Computed values

Task: estimate the r2SCAN+U result for CaNiO(AsO4) in P212121.
Answer: electron density-of-states effective mass 0.85 m_0, effective DOS N_c (T = 300 K) 2e+19 per cm³, energy of the next same-spin conduction band above the lowest conduction band 0.00 eV, exchange splitting between the conduction band minima of the two spin channels 1.78 eV, m_h* 6.2 m_0 and hole density-of-states effective mass 7.2 m_0

Task: estimate the r2SCAN+U+rVV10 result for Tl3Cr2Cl9 in P63/mmc.
Answer: electron density-of-states effective mass 6.3 m_0, effective DOS N_c (T = 300 K) 3.9e+20 per cm³, energy of the next same-spin conduction band above the lowest conduction band 0.00 eV, m_h* 6.7 m_0, hole density-of-states effective mass 7.8 m_0 and VB effective density of states at 300 K 5.5e+20 per cm³

Q: What does r2SCAN+rVV10 give for ThOBr in R-3m?
A: The electron density-of-states effective mass is 7.6 m_0, the effective DOS N_c (T = 300 K) is 5.3e+20 per cm³, the energy separation to the next conduction band is 0.11 eV, the m_h* is 2.6 m_0, the hole density-of-states effective mass is 11 m_0 and the VB effective density of states at 300 K is 8.7e+20 per cm³.

Q: What does r2SCAN+rVV10 give for RaTe2 in I4/mcm?
A: The electron density-of-states effective mass is 1.5 m_0, the effective DOS N_c (T = 300 K) is 4.5e+19 per cm³, the energy separation to the next conduction band is 0.61 eV, the m_h* is 0.48 m_0, the hole density-of-states effective mass is 0.64 m_0 and the VB effective density of states at 300 K is 1.3e+19 per cm³.

Q: What does r2SCAN+rVV10 give for K3Ce2AcSe6 in C2/m?
A: The electron density-of-states effective mass is 23 m_0, the effective DOS N_c (T = 300 K) is 2.8e+21 per cm³, the energy of the next same-spin conduction band above the lowest conduction band is 0.00 eV, the hole density-of-states effective mass is 31 m_0, the VB effective density of states at 300 K is 4.4e+21 per cm³ and the E(VB) − E(VB−1) in the spin channel of the valence-band maximum is 1.55 eV.

Task: estimate the r2SCAN result for K2In2SnO6 in C2/m.
Answer: electron density-of-states effective mass 0.36 m_0, effective DOS N_c (T = 300 K) 5.5e+18 per cm³, energy separation to the next conduction band 3.53 eV, m_h* 3.8 m_0, hole density-of-states effective mass 7.8 m_0 and VB effective density of states at 300 K 5.5e+20 per cm³

Q: What does r2SCAN+U give for Y3Fe2Ga3O12 garnet?
A: The electron density-of-states effective mass is 6.3 m_0, the effective DOS N_c (T = 300 K) is 4e+20 per cm³, the energy of the next same-spin conduction band above the lowest conduction band is 0.00 eV, the m_h* is 7.9 m_0, the hole density-of-states effective mass is 16 m_0 and the VB effective density of states at 300 K is 1.6e+21 per cm³.

Q: What does r2SCAN give for Ce2PuSb2N2 in C2/m?
A: The electron density-of-states effective mass is 13 m_0, the effective DOS N_c (T = 300 K) is 1.2e+21 per cm³, the energy of the next same-spin conduction band above the lowest conduction band is 0.00 eV, the m_h* is 2.6 m_0, the hole density-of-states effective mass is 6.7 m_0 and the VB effective density of states at 300 K is 4.3e+20 per cm³.

Q: What does r2SCAN+rVV10 give for C2H4BrN3 in P21/c?
A: The electron density-of-states effective mass is 9.5 m_0, the effective DOS N_c (T = 300 K) is 7.3e+20 per cm³, the energy separation to the next conduction band is 0.00 eV, the m_h* is 18 m_0, the hole density-of-states effective mass is 18 m_0 and the VB effective density of states at 300 K is 2e+21 per cm³.

Q: What does r2SCAN give for GdCrPoO6 in P-31c?
A: The electron density-of-states effective mass is 5.3 m_0, the effective DOS N_c (T = 300 K) is 3.1e+20 per cm³, the energy of the next same-spin conduction band above the lowest conduction band is 0.00 eV, the m_h* is 3.1 m_0, the hole density-of-states effective mass is 5.3 m_0 and the VB effective density of states at 300 K is 3.1e+20 per cm³.

Q: What does r2SCAN+rVV10 give for SbTeBr in P3m1?
A: The electron density-of-states effective mass is 0.23 m_0, the effective DOS N_c (T = 300 K) is 2.7e+18 per cm³, the energy separation to the next conduction band is 0.62 eV, the m_h* is 0.60 m_0, the hole density-of-states effective mass is 0.74 m_0 and the VB effective density of states at 300 K is 1.6e+19 per cm³.

Q: What does r2SCAN give for CmBS3 in Pna21?
A: The electron density-of-states effective mass is 5.1 m_0, the effective DOS N_c (T = 300 K) is 2.9e+20 per cm³, the energy of the next same-spin conduction band above the lowest conduction band is 0.00 eV, the m_h* is 2.5 m_0, the hole density-of-states effective mass is 5.0 m_0 and the VB effective density of states at 300 K is 2.8e+20 per cm³.

Q: What does r2SCAN+rVV10 give for RbNbBr6 in F-43m?
A: The electron density-of-states effective mass is 5.5 m_0, the effective DOS N_c (T = 300 K) is 3.3e+20 per cm³, the energy separation to the next conduction band is 0.00 eV, the m_h* is 1.6 m_0, the hole density-of-states effective mass is 6.7 m_0 and the VB effective density of states at 300 K is 4.3e+20 per cm³.

Task: estimate the r2SCAN result for CaLa2HfO6 in P21/c.
Answer: electron density-of-states effective mass 3.0 m_0, effective DOS N_c (T = 300 K) 1.3e+20 per cm³, energy separation to the next conduction band 0.13 eV, m_h* 4.0 m_0, hole density-of-states effective mass 9.7 m_0 and VB effective density of states at 300 K 7.6e+20 per cm³

Q: What does r2SCAN+U give for Ra2FeNpO6 in I4/mmm?
A: The electron density-of-states effective mass is 6.2 m_0, the effective DOS N_c (T = 300 K) is 3.8e+20 per cm³, the energy of the next same-spin conduction band above the lowest conduction band is 0.00 eV, the exchange splitting between the conduction band minima of the two spin channels is 0.14 eV, the m_h* is 2.7 m_0 and the hole density-of-states effective mass is 4.2 m_0.

Q: What does r2SCAN give for KEr2Cu3Se5 in Cmcm?
A: The electron density-of-states effective mass is 0.60 m_0, the effective DOS N_c (T = 300 K) is 1.2e+19 per cm³, the energy separation to the next conduction band is 0.03 eV, the m_h* is 0.64 m_0, the hole density-of-states effective mass is 0.90 m_0 and the VB effective density of states at 300 K is 2.1e+19 per cm³.